Calculated properties

r2SCAN meta-GGA predicts that a neutral Pt vacancy (site 3 of 4) in Ta2Pt9Ag [P4/mmm] (24-atom cell) has a mean outward shift of the defect site's first shell of neighbours of -0.046 Å and a largest shift of a host atom of 0.084 Å. r2SCAN meta-GGA gives a neutral Y vacancy (V_Y) (13-fold site) in NiY8 [P-62m] (27-atom simulation cell) a mean outward shift of the defect site's first shell of neighbours of -0.007 Å and a largest shift of a host atom of 0.231 Å.